First-principles data

DFT (r2SCAN) gives ZnMg4O5(31-2) in C2/m, monoclinic (top layer ZnMg4O5, then ZnMg4O5) an empty surface states below conduction bottom of 0.68 eV and a tensile surface stress averaged over directions of 3.6 N/m.

DFT (r2SCAN) gives GaFe3Zr3Ge2(10-10) in P-62m, hexagonal (top layer Zr, then Ge) a tensile surface stress averaged over directions of 1.6 N/m.

hybrid DFT (HSE06) gives Ca on Hf's site next to a vacancy of O in monoclinic HfO2 in P21/c (remark: the host may rearrange around Ca_Hf–v_O(+2); a lower state of Ca_Hf–v_O(+2) may be missing) a metastable transition level above valence band (+2/+1) of 1.08 eV and a metastable transition level below conduction band (+2/+1) of 4.61 eV.

DFT (r2SCAN) gives a statistically disordered mixed crystal of BaCr1.5Ru0.5As2 in I4/mmm, tetragonal an energy of formation of -0.73 eV/atom.

DFT (r2SCAN) gives HgCu2SiSe3S(11-1) in Cm, monoclinic (top layer a half-occupied layer of Hg, then Se, from the bulk band edges) an electron affinity of 4.48 eV.

hybrid DFT (HSE06) predicts that Sc on Cu's site in CuScS2 in P3m1 has a transition level above valence band (+2/+1) of 1.39 eV and a transition level below conduction band (+2/+1) of 0.51 eV.

DFT (r2SCAN) gives the (101) surface of MnS2 in Pnnm (ending in S over Mn) a tensile surface stress averaged over directions of 2.4 N/m.

hybrid DFT (HSE06) gives a N substitutional on S (NS) in BiPS4 in Ibca, orthorhombic (site 16f at 0.07 0.0 0.66) a transition level above valence band (+3/-1) of 0.84 eV and a transition level below conduction band (+3/-1) of 1.44 eV.